Calculated properties

compound & space group & case & method & remark & result \\
\hline
CdPdCa & Pnma & - & HSEsol & - & computed energy gap 0.00 eV \\
GdLuO3 & Pnma & - & DFT (r2SCAN) & - & maximum site-projected spin moment 6.755 μ_B \\
ZrSc$_2$Ba$_3$O$_9$ & P$\bar{3}$m1 & substitutional magnesium on the scandium site, 16.7% Mg-doped & DFT (PBEsol) & - & DOS within ~0.4 eV of E$_F$ 0.868 states/eV per atom \\
ZnCo$_2$Ge & P4/mmm & (110)-oriented surface, 4.0-Å-thick slab & optB86b-vdW & - & net magnetization 0.42 μ_B/atom \\
SnPt$_2$Y & P6$_3$/mmc & (10$\bar{1}$0)-oriented surface, 3.9-Å-thick slab & r²SCAN+rVV10+SOC & - & work function φ 3.89 eV \\
ordered InAs$_{0.5}$Sb$_{0.5}$ & P$\bar{4}$m2 & - & DFT (PBEsol) & - & cell length a 4.458 Å; unit-cell parameter c 6.314 Å; average nearest-neighbor distance ⟨d$_{NN}$⟩ 2.702 Å; mean bond length at the In site for 4-fold coordination 2.733 Å \\
Al$_2$CuNi & R3m & (11$\bar{2}$0)-oriented surface, 5.5-Å-thick slab & DFT (LDA) & doubtful: it includes the strain energy of another functional's geometry & surface energy 1.76 J m-2 \\
Pt$_5$Cr & - & (010)-oriented film, thickness ≈ 12 Å & PBEsol+DMFT & - & largest screened d-shell local moment in the paramagnetic phase 3.120 μ_B; instantaneous d-shell moment (maximum over sites) 3.449 μ_B \\
Rb2AsP2 & Fmmm & neutral As vacancy, 30-atom cell & hybrid DFT (HSE06) & - & average outward displacement of the defect's nearest neighbors 0.229 Å; maximum change in position of a host atom 0.255 Å \\
ZnAuFe & P4/nmm & (100)-oriented surface, 11.8-Å-thick slab & DFT (PBEsol) & - & net magnetization 0.78 μ_B/atom \\
PdHf$_2$Ge$_2$ & P4/mbm & - & DFT (r2SCAN) & - & DOS within ~0.4 eV of E$_F$ 0.360 states/eV per atom \\
Ta3Nb4Mn & P4/mmm & (110) surface, 4.5 Å film & HISS & doubtful: the cells may be in different spin or electronic states, so their differences needn't come from the stated change & net magnetization 0.13 μ_B/atom \\
InIr$_2$U$_2$ & P4/mbm & (100)-oriented surface, 11.4-Å-thick slab & DFT (PBEsol) & - & work function φ 3.23 eV \\
Zr4Ag3Pd5Sn4 & P-43m & - & hybrid DFT (HSE06) & - & computed energy gap 0.00 eV \\
InSnAuSe$_3$ & Cmcm & - & PET-OMat-S (machine-learned potential) & without LO-TO splitting & ω$_{max}$(Γ) 217 cm⁻¹ \\
Zn$_8$NbZr$_2$Hf & Cm & neutral zirconium vacancy (next to 1 Hf, 12 Zn and 3 Zr), 36 atoms/cell & DFT (r2SCAN) & - & DOS within ~0.4 eV of E$_F$ 0.759 states/eV per atom \\
AlIn$_6$As$_6$Sb & R3m & - & SevenNet-l3i5 (machine-learned potential) & - & second-order elastic constant C$_{44}$ 18.55 GPa; ν (Hill average) 0.314; estimated Vickers hardness (empirical correlation) 3.113 GPa \\
TaZr$_2$S$_6$ & - & atomically thin sheet & WC & - & work function φ 5.28 eV \\
C15 Ru$_2$Pu & - & neutral antisite ruthenium on the plutonium sublattice, ruthenium-rich, 24 atoms/cell & DFT (r2SCAN) & doubtful: it includes the strain energy of another functional's geometry & formation energy E$_f$ 1.84 eV \\
RhIr & Pmmn & - & hybrid DFT (HSE06) & doubtful: it includes the strain energy of another functional's geometry & formation energy -0.02 eV per atom \\
TiSiSb & P4/nmm & (100)-oriented surface, 9.0-Å-thick slab & DFT (PBEsol) & doubtful: the k-mesh, or the interpolation on it, may be too coarse & DOS within ~0.2 eV of E$_F$ 0.730 states/eV per atom \\
CoRh$_2$Ru & P4/mmm & - & optB86b-vdW & - & DOS within ~0.4 eV of E$_F$ 1.274 states/eV per atom; spin polarization near the Fermi level -19.28 %; maximum site-projected spin moment 1.661 μ_B \\
Sn$_2$PdMg$_2$ & I4$_1$/amd & - & r²SCAN+D3(BJ)-ATM & - & atomic volume 21.2 Å3/atom \\
NiPdGe & P4/nmm & substitutional indium on the palladium site, 12.5% In-doped & DFT (r2SCAN) & - & cell length a 3.702 Å; unit-cell parameter c 6.121 Å; mean dopant-site bond length (CN = 13) 2.939 Å; per-atom volume change ΔV/V$_0$ 3.614 % \\